According to DFT (PBE), DyCuNiSb2 in P4/nmm has an a-axis lattice constant of 4.349 angstrom and a c of 10.68 angstrom.

At the PBE0@PBE level, SrAl2HfO6 in P4/mmm shows a calculated bandgap of 4.6 eV.

According to LAK, CsSrF3 in R-3c has an atomic volume of 21 Å³ per atom.

According to GFN1-xTB (tight binding), α-Ga2O3 in R-3c (+1.5% uniaxial strain along [1-100]) has a strain energy Es of 0.729 meV atom⁻¹ and a uniaxial stress (+ tensile, − compressive) of 1.349 GPa.

At the vdW-DF-C09 level, In2NSb in P-4m2 (remark: doubtful) shows an electronic DOS in a window of about ±0.2 eV centered on the Fermi energy of 0.389 states/eV per atom and a mean Fermi speed of 5.346 10⁵ m/s.

According to DFT (PBE), 3C-GaP has a crystal density of 3.997 g/cm^3, a mean distance to the closest neighbouring atom of 2.386 angstrom, an a-axis lattice constant of 5.511 angstrom and an average distance from the P site to its 4 nearest neighbors of 2.386 angstrom. Experiment gives GaP (F-43m) a density of 4138 kg/m³ (zincblende, 298 K) and a = 5.45 Å (zincblende, table headed low temperature).

According to DFT (PBE), HfZr2N3 in Immm (remark: doubtful: it includes the strain energy of another functional's geometry) has a formation energy of -1.8 eV per atom.

At the DFT (PBEsol) level, Pt3PdFe3 in R3 shows a net spin moment of 1.5 Bohr magnetons per atom.